Simulation summary

formula	space group	system	functional	volume per atom [A^3/atom]
InAl2NAs2	I-4m2	+2% biaxial strain in the (001) plane	SevenNet-0 (machine-learned potential)	19
MoPdTi4	P4/mmm	-	PBEsol	16